First-principles data

| formula | system | method | remark | result |
|---|---|---|---|---|
| pair of neutral Mg and Sn atoms in vacuum | vs. E$_{cm}$, classical scattering on the repulsive part of V(r), lowest state found | scalar-relativistic ωB97M-V | not checked against measurements | elastic momentum-transfer cross section Q$_{m}$ at 100 eV 3.77 Å²; elastic momentum-transfer cross section Q$_{m}$ at 300 eV 2.27 Å²; elastic momentum-transfer cross section Q$_{m}$ at 1000 eV 1.12 Å²; elastic momentum-transfer cross section Q$_{m}$ at 3000 eV 0.530 Å² |
| gas-phase dissociative ionization e⁻ + GeMe2(vinyl) → GeMe(vinyl)⁺ + CH3 + 2 e⁻ | - | B2GP-PLYP-D3(BJ)//ωB97X-D3(BJ) | not checked against measurements | thermochemical threshold E$_{th}$(0 K) 9.75 eV |